Calculated properties

At the revPBE+D3(BJ) level, a B1 cadmium monoxide(001) slab (slab thickness = 20.9 Å) (remark: doubtful: it includes the strain energy of another functional's geometry) shows a surface energy of 0.95 J/m2. Measurements on CdO (Fm-3m) find a mean surface energy of 0.5 J/m² (rough surface enthalpy from heat of dissolution of powder, heat of solution calorimetry).